Simulation summary

compound, case, functional, zero-point correction to the reaction energy (from the separated reactants to the product) [eV]
Ge(100)-2×1 with the dangling bond of every dimer atom saturated by one H, "etch step (*Ge)2(*GeH)GeF + F2(g) → (*Ge)2GeF2 + *GeHF (F2 breaking the Ge-Ge dimer bond), 1.28 nm² surface cell", r2SCAN+rVV10, 0.05